Calculated properties

monoclinic AgMgInSe3 (#8); r²SCAN+rVV10; elastic constant (C11) 81.2 GPa; elastic constant (C12) 36.7 GPa; elastic constant (C13) 41.7 GPa; elastic constant (C22) 74.9 GPa; elastic constant (C23) 43.3 GPa; elastic constant (C33) 68.1 GPa
orthorhombic MnInHfS3 (#63); DFT (r2SCAN); elastic constant (C11) 98.7 GPa; elastic constant (C12) 15.6 GPa; elastic constant (C13) 19.7 GPa; elastic constant (C22) 48.7 GPa; elastic constant (C23) 22.8 GPa; elastic constant (C33) 178 GPa
monoclinic Bi2ScRhO6 (#14); DFT (r2SCAN); elastic constant (C46) 0.3 GPa
triclinic C8H8Cl2N4 (#2); r²SCAN+rVV10; elastic constant (C24) 2.2 GPa; elastic constant (C25) 0.5 GPa; elastic constant (C26) 6.9 GPa; elastic constant (C34) -1.3 GPa; elastic constant (C35) 2.3 GPa; elastic constant (C36) -1.3 GPa
tetragonal ordered BeTe0.75Se0.25 (#115); DFT (r2SCAN); elastic constant (C11) 131 GPa; elastic constant (C12) 18.8 GPa; elastic constant (C13) 41.2 GPa; elastic constant (C33) 107 GPa; elastic constant (C44) 55.3 GPa; elastic constant (C66) 33.7 GPa
monoclinic Bi6ZnO7(PO4)2 (#5); DFT (r2SCAN); elastic constant (C11) 108 GPa; elastic constant (C12) 27.2 GPa; elastic constant (C13) 35.4 GPa; elastic constant (C22) 119 GPa; elastic constant (C23) 31.5 GPa; elastic constant (C33) 105 GPa
trigonal LaIrSbO6 (#149); DFT (r2SCAN); elastic constant (C11) 253 GPa; elastic constant (C12) 141 GPa; elastic constant (C13) 105 GPa; elastic constant (C33) 164 GPa; elastic constant (C44) 57.8 GPa; elastic constant (C15) 18.7 GPa
monoclinic Ba3Pd4As4 (#12); DFT (r2SCAN); elastic constant (C11) 118 GPa; elastic constant (C12) 64.2 GPa; elastic constant (C13) 51.8 GPa; elastic constant (C22) 123 GPa; elastic constant (C23) 43.0 GPa; elastic constant (C33) 96.8 GPa
orthorhombic TiNiRuZn (#47); DFT (r2SCAN); elastic constant (C11) 271 GPa; elastic constant (C12) 186 GPa; elastic constant (C13) 159 GPa; elastic constant (C22) 281 GPa; elastic constant (C23) 125 GPa; elastic constant (C33) 298 GPa
monoclinic La2PdGe2 (#12); DFT (r2SCAN); elastic constant (C11) 120 GPa; elastic constant (C12) 57.0 GPa; elastic constant (C13) 46.2 GPa; elastic constant (C22) 131 GPa; elastic constant (C23) 56.1 GPa; elastic constant (C33) 126 GPa
monoclinic yttrium disilicide (YSi2) (#12); DFT (r2SCAN); elastic constant (C11) 209 GPa; elastic constant (C12) 54.2 GPa; elastic constant (C13) 37.9 GPa; elastic constant (C22) 176 GPa; elastic constant (C23) 73.4 GPa; elastic constant (C33) 143 GPa
orthorhombic V6RuRh (#65); DFT (r2SCAN); elastic constant (C44) 137 GPa; elastic constant (C55) 72.1 GPa; elastic constant (C66) 70.4 GPa
monoclinic Zn2CoF6 (#15); r²SCAN+U; elastic constant (C44) 20.1 GPa; elastic constant (C55) 41.8 GPa; elastic constant (C66) 35.8 GPa; elastic constant (C15) -15.9 GPa; elastic constant (C25) 2.1 GPa; elastic constant (C35) -2.8 GPa
Y5ZrIr6 (Cmmm); DFT (r2SCAN); elastic constant (C11) 206 GPa; elastic constant (C12) 94.9 GPa; elastic constant (C13) 136 GPa; elastic constant (C22) 202 GPa; elastic constant (C23) 135 GPa; elastic constant (C33) 192 GPa
Rh2CuSn4 (R-3m); DFT (r2SCAN); elastic constant (C11) 147 GPa; elastic constant (C12) 95.3 GPa; elastic constant (C13) 79.2 GPa; elastic constant (C33) 185 GPa; elastic constant (C44) 51.4 GPa; elastic constant (C14) 0.9 GPa
orthorhombic Ba4Ag3In (#25); DFT (r2SCAN); elastic constant (C44) 12.6 GPa; elastic constant (C55) 9.4 GPa; elastic constant (C66) 11.4 GPa